DFT results

* bare, unpassivated (001) surface of the monoclinic polymorph of HfO2, surface Hf atom (bonded to 5 O, and to N of the adsorbate; 0.9 Å below the adsorbate-free surface's top heavy atom) beside intact adsorbed N2O, 0.95 nm⁻² coverage: HSE06 ΔSCF on r2SCAN+rVV10 geometries (remark: its lab check passed, but had no case like this; the surface is metastable, as it has a lower form; its calibration, in a metal, may not carry over; less sure for a transition metal in a compound) Hf 4f7/2 binding energy (referenced to the vacuum level of the adsorbate-free surface, calibrated to one measured line) 22.44 eV